Calculations on Hf$_{3}$Ta$_{4}$N$_{7}$ (C2/m) with HISS yield a volume per atom of 11.0 A^3/atom. With evGW@r²SCAN, we obtain for ordered GaSe$_{0.5}$S$_{0.5}$ (Cm) ([100] axis strained by -3%, remaining dimensions unchanged) (remark: doubtful: the step to a band edge, which was taken from another method's bands, may not hold here) a calculated band-gap energy of 2.34 eV.